Relaxed structures from a DFT study of interstitial H in amorphous InGaZnO4 (cooled at 270 K/ps)

They can include metastable forms and reference structures, such as a clean host or a free molecule. Learned potentials proposed many of the starting structures, and made any amorphous part.

A periodic cell (Ga24HIn24O96Zn24, charge +1), relaxed in r2SCAN:
169
Lattice="12.8664 0 0 0 12.8664 0 0 0 12.8664" pbc="T T T"
O 0.62 6.38 0.043
Zn 2.415 5.639 0.066
O 3.899 6.911 0.052
O 0.837 11.427 0.118
O 6.698 6.859 0.412
O 9.728 6.78 0.609
Zn 9.571 10.711 0.56
Ga 3.345 8.745 0.849
Zn 10.621 0.631 0.883
O 11.625 4.44 0.855
O 3.932 10.652 1.006
O 8.098 11.893 0.991
Zn 8.089 8.107 1.106
Zn 8.902 3.261 1.17
O 5.102 1.298 1.289
Ga 0.185 3.32 1.331
O 5.228 4.132 1.303
O 1.982 4.197 1.346
Zn 5.128 12.259 1.271
O 12.319 1.526 1.366
In 3.526 2.664 1.402
O 2.084 1.175 1.525
O 7.887 1.735 1.563
In 0.225 10.03 1.599
Ga 10.621 5.703 1.797
Zn 5.199 6.289 1.859
O 1.769 8.662 1.924
O 10.956 9.996 2.025
Zn 6.228 2.473 2.251
O 4.424 8.263 2.295
O 9.228 4.629 2.446
Zn 8.123 12.847 2.636
O 10.2 0.206 2.759
O 8.226 8.574 2.982
In 0.808 0.942 3.136
O 11.141 6.839 3.148
In 4.652 10.197 3.107
O 0.401 11.627 3.073
Ga 2.15 4.603 3.221
O 3.71 5.789 3.165
Zn 11.318 11.599 3.241
O 5.809 11.905 3.171
O 0.504 3.389 3.299
O 6.575 6.336 3.38
Ga 7.82 4.983 3.558
O 1.219 6.147 3.647
In 10.195 8.732 3.619
O 3.442 3.203 3.654
O 6.633 3.528 3.744
In 2.716 7.684 3.67
Zn 4.917 4.609 4.136
Ga 6.949 7.998 4.235
O 8.026 0.673 4.426
Ga 12.492 6.614 4.396
O 3.039 10.111 4.438
In 10.139 1.238 4.62
O 5.646 9.198 4.638
Zn 1.613 11.32 4.624
O 2.222 0.457 4.726
O 12.316 1.251 4.746
O 10.77 10.534 4.723
O 10.559 3.222 5.019
Ga 12.463 3.31 4.996
O 0.015 8.34 4.968
Zn 3.603 1.846 5.086
Zn 7.135 2.332 5.187
In 6.347 12.246 5.222
O 8.317 5.034 5.286
O 5.498 1.274 5.584
O 12.281 5.194 5.579
O 3.036 7.683 5.737
O 10.285 8.222 5.723
O 7.479 7.531 5.925
O 7.662 10.826 5.945
O 5.498 4.857 5.974
Zn 9.456 11.273 5.996
Ga 11.706 9.488 6.077
O 1.011 2.888 6.221
In 4.185 9.394 6.216
O 0.374 11.562 6.248
Ga 9.46 4.064 6.344
In 0.947 0.786 6.406
O 9.945 0.302 6.51
Ga 7.005 5.847 6.549
Zn 1.33 7.899 6.488
O 8.28 2.666 6.728
O 5.017 11.429 6.933
O 3.604 2.517 6.966
Ga 9.122 7.601 7.008
Ga 4.508 4.17 7.346
Ga 12.204 5.38 7.436
O 10.83 10.708 7.358
O 0.12 9.191 7.475
Zn 11.479 12.503 7.519
O 8.611 5.859 7.583
Ga 8.792 1.179 7.749
In 5.512 1.406 7.747
O 10.702 4.125 7.713
O 7.254 0.229 7.828
O 0.71 6.623 7.836
O 5.537 8.907 7.759
O 2.799 10.012 7.809
In 6.948 10.438 7.843
Ga 1.089 10.815 7.845
Ga 1.847 3.273 7.875
O 2.935 4.791 7.987
O 10.935 6.812 7.997
O 2.078 12.552 8.045
O 12.442 1.174 8.127
O 6.014 6.026 8.285
O 8.581 8.878 8.277
Ga 3.792 11.704 8.41
O 5.652 3.353 8.575
O 0.205 4.07 8.577
Ga 11.563 2.824 8.824
Zn 9.932 10.073 8.941
Ga 5.356 7.608 8.967
In 12.257 7.985 9.098
O 4.611 0.329 9.209
O 9.935 1.71 9.154
In 2.092 6.089 9.31
Ga 6.597 4.682 9.435
In 9.802 5.628 9.409
O 2.075 2.3 9.498
O 3.618 7.45 9.475
O 9.448 11.853 9.613
Zn 1.342 0.463 9.693
O 0.919 10.636 9.741
O 8.292 4.214 9.765
In 2.643 9.251 9.908
O 7.276 10.555 9.927
H 8.526 11.603 9.912
O 3.954 10.816 10.154
O 1.091 7.791 10.294
O 11.138 9.381 10.274
O 11.053 3.726 10.492
Zn 7.879 8.751 10.532
In 10.517 0.37 10.731
O 11.489 6.493 10.699
O 5.955 8.164 10.67
O 8.792 7.014 10.755
O 12.61 0.201 10.857
Zn 5.707 10.874 10.872
Zn 9.186 3.081 11.023
O 1.874 4.971 11.042
O 5.697 5.244 11.005
Ga 2.173 3.159 11.101
In 4.512 0.925 11.189
O 6.444 1.902 11.345
In 12.412 10.857 11.341
O 2.542 0.163 11.49
In 12.448 4.868 11.661
Ga 5.453 6.89 11.884
In 10.493 7.998 11.876
O 3.757 2.797 12.001
Ga 0.897 7.973 12.139
O 2.415 9.157 12.126
O 9.477 1.464 12.192
O 0.666 2.89 12.229
O 5.678 12.263 12.193
In 5.947 3.646 12.313
Zn 8.26 5.945 12.306
Zn 2.749 11.261 12.353
O 8.107 4.064 12.506
O 8.812 9.194 12.483
O 10.82 11.898 12.474
In 7.467 0.603 12.639
O 12.334 9.033 12.617
In 0.834 0.709 12.723

A periodic cell (Ga24HIn24O96Zn24, charge +1), relaxed in HSE06:
169
Lattice="12.8664 0 0 0 12.8664 0 0 0 12.8664" pbc="T T T"
Zn 2.416 5.636 0.048
O 0.63 6.381 0.023
O 3.904 6.915 0.048
O 0.829 11.428 0.116
O 6.699 6.864 0.407
Zn 9.575 10.716 0.54
O 9.738 6.776 0.604
Zn 10.629 0.62 0.869
O 11.643 4.449 0.862
Ga 3.331 8.743 0.852
O 3.929 10.642 1.009
O 8.115 11.919 0.964
Zn 8.104 8.1 1.108
Zn 8.87 3.3 1.194
O 5.079 1.302 1.345
O 12.32 1.523 1.349
Ga 0.196 3.311 1.321
O 5.239 4.12 1.298
O 1.995 4.194 1.341
Zn 5.129 12.265 1.289
In 3.522 2.658 1.394
O 2.06 1.199 1.521
O 7.882 1.75 1.552
In 0.229 10.027 1.589
Ga 10.624 5.703 1.795
Zn 5.214 6.284 1.858
O 1.77 8.677 1.95
O 10.978 9.97 2.034
Zn 6.23 2.496 2.256
O 4.402 8.261 2.302
O 9.227 4.651 2.471
Zn 8.149 12.858 2.613
O 10.222 0.187 2.756
O 8.24 8.559 2.991
In 0.807 0.933 3.13
In 4.613 10.193 3.11
O 0.407 11.627 3.066
Ga 2.167 4.587 3.212
O 3.723 5.777 3.162
O 11.147 6.83 3.151
Zn 11.326 11.563 3.245
O 5.792 11.874 3.173
O 0.522 3.374 3.287
O 6.59 6.328 3.389
Ga 7.843 4.994 3.618
In 10.203 8.711 3.623
O 3.459 3.204 3.653
O 1.234 6.126 3.656
In 2.73 7.647 3.657
O 6.669 3.532 3.764
Zn 4.931 4.606 4.146
Ga 6.931 8.005 4.219
O 8.036 0.643 4.411
Ga 12.497 6.579 4.389
O 3.061 10.176 4.481
In 10.156 1.199 4.608
O 5.635 9.207 4.621
Zn 1.609 11.348 4.629
O 2.217 0.474 4.723
O 12.333 1.241 4.742
O 10.767 10.501 4.726
O 10.582 3.181 4.952
Ga 12.492 3.285 4.979
O 12.833 8.294 4.998
Zn 3.611 1.849 5.092
Zn 7.134 2.284 5.177
In 6.338 12.225 5.196
O 8.366 5.06 5.346
O 5.505 1.237 5.599
O 12.281 5.161 5.568
O 3.027 7.72 5.705
O 10.227 8.226 5.741
O 7.424 7.528 5.911
O 5.515 4.847 5.982
O 7.637 10.851 5.981
Zn 9.445 11.241 5.997
Ga 11.669 9.442 6.099
O 1.038 2.88 6.21
In 4.188 9.407 6.216
Ga 9.511 3.981 6.274
O 0.373 11.595 6.279
In 0.974 0.794 6.416
O 9.943 0.281 6.489
Zn 1.323 7.896 6.479
Ga 7.001 5.848 6.577
O 8.313 2.628 6.687
O 3.629 2.524 6.971
Ga 9.018 7.675 7.003
O 5.016 11.435 6.966
O 10.825 10.695 7.349
Ga 4.529 4.175 7.367
Ga 12.204 5.379 7.425
Zn 11.51 12.493 7.442
O 0.112 9.192 7.476
Ga 8.805 1.163 7.742
O 10.673 4.126 7.682
O 8.529 6.004 7.679
In 5.515 1.394 7.759
O 0.732 6.612 7.826
O 5.535 8.906 7.752
O 2.795 10.012 7.815
O 7.259 0.249 7.877
Ga 1.85 3.282 7.871
In 6.909 10.476 7.871
Ga 1.09 10.809 7.85
O 2.949 4.781 8.007
O 10.974 6.78 8.01
O 12.446 1.176 8.103
O 2.082 12.55 8.056
O 5.936 5.993 8.287
O 8.556 8.949 8.287
Ga 3.784 11.709 8.427
O 0.188 4.057 8.533
O 5.687 3.34 8.566
Ga 11.555 2.828 8.8
Zn 9.948 10.098 8.949
Ga 5.335 7.605 8.953
O 9.953 1.698 9.136
In 12.262 7.971 9.095
O 4.606 0.336 9.225
In 2.101 6.097 9.3
Ga 6.601 4.684 9.437
In 9.786 5.665 9.388
O 2.06 2.313 9.496
O 3.601 7.47 9.468
O 9.439 11.854 9.647
Zn 1.327 0.479 9.686
O 0.914 10.635 9.744
O 8.301 4.243 9.774
In 2.633 9.26 9.91
O 7.251 10.575 9.942
H 8.519 11.603 9.933
O 3.947 10.813 10.16
O 1.089 7.795 10.28
O 11.151 9.37 10.266
O 11.074 3.72 10.477
Zn 7.862 8.757 10.516
O 5.956 8.131 10.649
In 10.52 0.373 10.721
O 11.485 6.493 10.718
O 8.804 7.034 10.757
O 12.602 0.2 10.859
Zn 5.694 10.918 10.89
Zn 9.212 3.1 11.021
O 1.863 4.972 11.019
O 5.71 5.237 11.015
Ga 2.167 3.165 11.098
In 4.502 0.938 11.195
In 12.414 10.854 11.34
O 6.425 1.909 11.373
O 2.541 0.171 11.504
In 12.438 4.871 11.661
Ga 5.456 6.886 11.882
In 10.492 7.999 11.869
O 3.748 2.8 11.999
Ga 0.883 7.971 12.118
O 2.402 9.145 12.13
O 9.474 1.453 12.168
O 0.67 2.897 12.23
O 5.668 12.298 12.213
In 5.957 3.654 12.316
Zn 8.265 5.955 12.297
Zn 2.74 11.261 12.363
O 8.115 4.071 12.503
O 8.827 9.189 12.491
O 10.832 11.894 12.459
In 7.473 0.623 12.633
O 12.334 9.036 12.609
In 0.831 0.709 12.717
